Calculated properties

When S substituting for Cu at the (101)[010] symmetric tilt grain boundary in θ-CuAl2 (1.08 solute atoms per nm²) is calculated with DFT (r2SCAN) (remark: not checked against measurements; a lower structure of the clean boundary exists), the lowest segregation energy relative to the same kind of site in bulk CuAl2 (negative if bound) is -0.55 eV.